* hydroxylated α-cristobalite SiO₂(101) (single silanols, 4.9 OH/nm²), band of the C-H stretch of CH2 bonded to two C (mixed with the symmetric C-H stretch of CH2 bonded to two C; one mode per cell) at the reacting site after the step O-H* + Ir(EtCp)(cod) → O-Ir(cod)* + EtCpH (cod = 1,5-cyclooctadiene), 1.6 nm² cell: rev-vdW-DF2 (remark: not checked against measurements; the product may have lower forms) infrared intensity per cell for polarization perpendicular to the surface 1.4 km/mol
* Si(001)-(2×1) slab with the remaining surface sites passivated by hydrogen, band of the umbrella of SiH3 bonded to Ge (one mode per cell) at the reacting site after the step SiH3CH3(g) → SiH3* + CH3* (at the two atoms of one dimer (bare Si and bare Ge)), 2.4 nm² cell: r2SCAN+rVV10 (remark: not checked against measurements; the product may have lower forms) infrared intensity per cell for polarization perpendicular to the surface 130 km/mol